ScPtGe2As5 (P-1, triclinic) was studied in r2SCAN+rVV10, where its mean atomic volume equals 21.5 Å^3/atom.
Sr6(O2)7 (C2/m) was studied in r²SCAN, where its formation enthalpy equals -1.79 eV atom⁻¹.
Within r2SCAN+rVV10, ScIrS3 (R-3, rhombohedral) is found to have a mean atomic volume of 18.4 Å^3/atom.
SrAu4S3 (R-3c) was studied in r²SCAN, where its calculated band gap equals 0.00 eV.
V12Cu3Ga4AlN4 (R3, rhombohedral) was studied in r²SCAN, where its formation enthalpy equals -0.73 eV atom⁻¹.
Within r²SCAN, CuNbO4 (Pbcm, orthorhombic) is found to have a mass density of 5.17 g cm⁻³, an energy relative to competing phases of 3 meV atom⁻¹ and a cohesive energy of 5.56 eV atom⁻¹.
Within r2SCAN+U+rVV10, MnInO(AsO4) (P-1, triclinic) is found to have a mass density of 5.36 g cm⁻³.
Within r2SCAN+U, BaLaFe3O7 (P2_1, monoclinic) is found to have a largest atom-resolved magnetic moment of 3.72 Bohr magnetons, a μ0M of 0.00 T and an energy of the lowest non-ferromagnetic order relative to the ferromagnetic state of -171 meV per magnetic atom.
Within r2SCAN+rVV10, LaScC2 (Pm, monoclinic) is found to have a formation enthalpy of -0.30 eV atom⁻¹.
Within r2SCAN+U, La2CuNiO5 (P2/c) is found to have a formation enthalpy of -2.50 eV atom⁻¹.
Within r²SCAN, Ba2HfIrO6 (Cmmm) is found to have a largest atom-resolved magnetic moment of 0.42 Bohr magnetons, a μ0M of 0.00 T and an energy of the lowest non-ferromagnetic order relative to the ferromagnetic state of -8 meV per magnetic atom.
Within r²SCAN, Cu2Be2O5 (P1, triclinic) is found to have a mean atomic volume of 9.7 Å^3/atom.